Q: What does r2SCAN+rVV10 give for monoclinic lithium yttrium iodide (C2)?
A: The compression modulus is 16 GPa.

Q: What does r²SCAN give for tetragonal BaCaRh₂N₂ (P4̄m2)?
A: The L* value is 71, the CIELAB red-green coordinate a* is 13, the yellowness (b*) is -2 and the CIELAB chroma C* is 14.

Q: What does r²SCAN give for hexagonal CoAlAm₃S₇ (P6₃)?
A: The average QTAIM atomic volume of Co is 9.8 Å^3, the average QTAIM atomic volume of Al is 4.9 Å^3, the average QTAIM atomic volume of Am is 20.2 Å^3 and the average QTAIM atomic volume of S is 25.9 Å^3.

Q: What does r²SCAN give for HfRh2IrB (P4/mmm)?
A: The bare plasma frequency ωpl is 0.88 eV, the rms Fermi velocity ⟨v_F²⟩^(1/2) is 3.30 ×10⁵ m/s, the bulk resistivity × electron mean free path is 236 ×10⁻¹⁶ Ω m², the minimum plasma frequency is 0.81 eV, the largest principal value of ωp is 1.02 eV and the ρλ product along the best axis is 157 ×10⁻¹⁶ Ω m².

Q: What does r²SCAN give for monoclinic Na₂CeNpN₄ (P2/m)?
A: The maximum spin moment within an atomic sphere is 1.08 μB.

Q: What does r2SCAN+rVV10 give for Au2TeSe (Cm)?
A: The mean Bader charge on gold atoms is -0.07 e, the mean Bader charge on tellurium atoms is 0.32 e and the mean Bader charge on selenium atoms is -0.18 e.

Task: estimate the r²SCAN result for orthorhombic BaPtCuGa₅ (Imm2).
Answer: stiffness coefficient c44 37.0 GPa, stiffness coefficient c55 33.5 GPa and stiffness coefficient c66 53.7 GPa

Task: estimate the r²SCAN result for triclinic Ag₂Zn₂Ga₅ (P1̄).
Answer: Ag 4d PDOS at EF (states/eV/Ag atom) 0.059, Zn 3d PDOS at EF (states/eV/Zn atom) 0.008, Ga 4s PDOS at EF (states/eV/Ga atom) 0.076 and Ga 4p PDOS at EF (states/eV/Ga atom) 0.29